Co2InNi (Cmmm) by PW91 => density of states within about 0.2 eV of the Fermi level 1.497 states/eV per atom, mean Fermi velocity 1.930 10⁵ m/s, spin polarisation near the Fermi level -74.20 %, largest spin moment on one atom 1.193 μB
PbHgTe2 (R3m), +3.6% biaxial strain in the (0001) plane by MACE-MPA-0+D3(BJ) (machine-learned potential) => volume 37.7 Å³ per atom
K2NaNi2O4 (C2/c) by DFT (r2SCAN) => largest spin moment on one atom 0.630 μB
NaLaSn2O6 (Fm-3m), at 2.5 GPa by RPBE => computed smallest direct gap 1.685 eV
Ti8Mo4CN3 (P-3m1), on the lattice of Zr8Mo4CN3 by DFT (r2SCAN) => density of states within about 0.4 eV of the Fermi level 1.110 states/eV per atom
epsilon-HFeO2 by DFT (LDA) => magnetic moment 0.79 μB per atom
MgZnO2 (P3m1), P3m1 order with 17% unlike pairs by optB88-vdW => formation energy -2.35 eV per atom
RuIrSi4 (P4/mmm), +1% biaxial strain in the (110) plane by DFT-PBE => volume 15.5 Å³ per atom
Ta3CN2 (Amm2), +1.5% biaxial strain in the (010) plane by DFT-PBE => volume 11.9 Å³ per atom
CaGa2Se4 (I-4) by PET-OMAD-S (machine-learned potential) => formation energy -0.94 eV per atom
HgSc2S4 (P-42m) by DFT (r2SCAN) => volume 26.4 Å³ per atom
CuSbTe2 (R3m) by AM05 (remark: doubtful: it includes the strain energy of another functional's geometry) => formation energy 0.13 eV per atom